According to r²SCAN+rVV10//PBE0-D3(BJ), the gas-phase reaction Al(hfac)I2 → Al(hfac)I + I (hfac: hexafluoroacetylacetonate) (remark: not checked against measurements) has a ΔH_rxn at 298 K of 275.4 kJ mol⁻¹.
According to PBEsol, the polar Pca2₁ phase of ZrO₂ with 18.8 cat.% Bi and compensating vacancies on 4.69% of O sites (stress-free, one quasi-random Zr26Bi6O61 cell, single domain, axis 1 the long one and 3 along the polarization as counted from fluorite) (remark: not checked against measurements; a more distorted form of the stress-free polar phase is lower; uncertain, as one strain is very soft) has a d33 of 5.7 pm/V, a d31 of -0.1 pm/V, a d32 of -28.1 pm/V, a d15 of -19.5 pm/V and a d24 of 2.9 pm/V.